DFT results

A neutral P-on-Ga antisite defect (P_Ga) (site 2 of 6) in trigonal Ga₆Al₂P₇As (space group P3m1, no. 156) (supercell size: 48 atoms, reference: pure elements) was studied in DFT (PBEsol), where its formation energy equals 2.54 eV. A neutral Al-on-Cu antisite defect (Al_Cu) in tetragonal CoCuAl₂ (space group P4/mmm, no. 123) (supercell size: 32 atoms, reference: pure elements) was studied in DFT-LDA (remark: doubtful: it includes the strain energy of another functional's geometry), where its formation energy equals 0.64 eV. Within DFT (PBE), a neutral O vacancy (V_O) in cubic Ba₂ZrNbO₆ (space group Fm3̄m, no. 225) (supercell size: 30 atoms, reference: pure elements) is found to have a formation energy of 6.32 eV. Within DFT (PBEsol), a neutral Mg-on-Cd antisite defect (Mg_Cd) in cubic ordered Mg₀.₅Cd₀.₅Ag (space group Fm3̄m, no. 225) (supercell size: 32 atoms, reference: pure elements) is found to have a formation energy of -0.25 eV. Within MACE-MPA-0 (machine-learned potential), a neutral Ge vacancy (V_Ge) (site 8 of 9) in monoclinic ordered Ge₀.₅₆₂₅Si₀.₄₃₇₅ (space group Pm, no. 6) (32-atom supercell, Ge-rich conditions) is found to have a formation energy of 2.06 eV. A neutral Ru vacancy (V_Ru) (site 4 of 5) in orthorhombic Ru₅Pt₃ (space group Pmm2, no. 25) (32-atom supercell, Pt-rich conditions) was studied in PET-OMat-S (machine-learned potential), where its formation energy equals 1.79 eV. Within PET-OMAD-S (machine-learned potential), a neutral Si vacancy (site 5 of 5) in W4GeSi7 (space group Amm2) (24-atom cell, from the pure elements) is found to have a formation energy of 2.58 eV. Within r2SCAN meta-GGA, a neutral Ga-on-In antisite defect (Ga_In) (site 3 of 4) in monoclinic In₄Ga₂P₃As₃ (space group Cm, no. 8) (supercell size: 36 atoms, reference: pure elements) is found to have a formation energy of -0.21 eV. Within DFT (PBEsol), a neutral Se vacancy (V_Se) in hexagonal TaNbS₂Se₂ (space group P6̄m2, no. 187) (supercell size: 24 atoms, reference: pure elements) (remark: doubtful: it includes the strain energy of another functional's geometry) is found to have a formation energy of 2.25 eV. A neutral S vacancy in Pb2SSe (space group R-3m) (28-atom cell, from the pure elements) was studied in r2SCAN meta-GGA (remark: doubtful), where its formation energy equals 2.29 eV. A neutral Ta vacancy (V_Ta) (site 3 of 3) in hexagonal Ta₆AlSiC₄ (space group P6̄m2, no. 187) (supercell size: 48 atoms, reference: pure elements) was studied in DFT (PBEsol), where its formation energy equals 4.57 eV. A neutral P-on-In antisite defect (P_In) (next to 1 N) in rhombohedral In₂NP (space group R3m, no. 160) (supercell size: 28 atoms, reference: pure elements) was studied in PET-OMat-S (machine-learned potential), where its formation energy equals -0.54 eV.